First-principles data

Compound, Symmetry, Functional, Remark, Mixing enthalpy with respect to P4mm TiNbMoGa and P4mm ScNbMoGa [meV per atom]
ScTi2Nb3Mo3Ga3, Cmm2, LDA, doubtful: it includes the strain energy of another functional's geometry, 3.982